DFT results

formula  symmetry  functional  volume [Å³ per atom]
La2PtNiZn4  Amm2  r²SCAN  19.4